Simulation summary

We ran r2SCAN meta-GGA on Y2Cr3Sn5 (P4/mmm) and found that its volume is 23.0 Å3/atom.
When Y₂MgO₄ (P4/mmm) is calculated with r2SCAN meta-GGA, the mass per unit volume is 4.63 g/cm³, the E_hull (compound itself excluded from the hull) is 326 meV/atom and the E_coh is 6.33 eV/atom.
When NaLaMn2O6 (Pmma) is calculated with r2SCAN+U, the net spin moment is 0.00 μ_B/atom.
When CdInBiTe (Cmmm) is calculated with r2SCAN+rVV10, the calculated band gap Eg is 0.00 eV.
When AlSnN (P3m1) is calculated with r2SCAN+rVV10, the mass per unit volume is 5.61 g/cm³, the E_hull (compound itself excluded from the hull) is 145 meV/atom, the E_coh is 4.98 eV/atom and the N(EF) is 0.11 per eV per atom.
We ran r2SCAN meta-GGA on HfZr₂C (Cm) and found that its volume is 18.4 Å3/atom.
When K₂Si₂O₅·3H₂O (P1) (no spin) is calculated with r2SCAN+rVV10, the formation enthalpy is -1.91 eV/atom.
When VO (Pmmn) is calculated with HSEsol, the net spin moment is 0.00 μ_B/atom.
When Ta₃SiBi₂ (C2/m) is calculated with r2SCAN+rVV10, the formation enthalpy is -0.21 eV/atom.
When YSi₅ (P3) is calculated with r2SCAN meta-GGA, the net spin moment is 0.00 μ_B/atom.
We ran r2SCAN+rVV10 on Ag3RuCl6 (P-31c) and found that its net spin moment is 0.00 μ_B/atom.
When BaRu₂O₅ (P3m1) is calculated with r2SCAN meta-GGA, the volume is 12.6 Å3/atom.